{"formula": "1,2,4-triazole adsorbed on bare TiN(100)", "case": "coverage 0.86 per nm², intact", "xc": "rev-vdW-DF2", "length of the shortest adsorbate-to-surface N-Ti bond [Å]": 2.25}